Simulation summary

crystal & symmetry & case & method & mixing energy [meV/atom] & interaction parameter [eV per shared site] & density [g/cm³] & volume above Vegard's law [%] \\
\hline
RuSi₀.₂₅Ge₀.₇₅ & P2₁3, cubic & disordered solid solution & r²SCAN & 8.7 & 0.093 & 9.66 & 0.1 \\
Ag0.25Cu1.75CdSiS4 & Pmn21 & random alloy & r²SCAN & 4.7 & 0.173 & 4.34 & -0.1 \\